Task: estimate the PBEsol result for cobalt hopping between interstitial positions in orthorhombic N2 O1 Si2 (No. 36) (path: the lowest for long-range travel along one line, charge +1) (remark: a rival form or path lies close; the supercell may bias an open shell's anisotropy; not checked against measurements).
Answer: biaxial strain sensitivity of the activation energy for migration, (001) plane, tension positive -112 meV/% and change in migration barrier per unit tensile strain, uniaxial stress along [100] -16 meV/%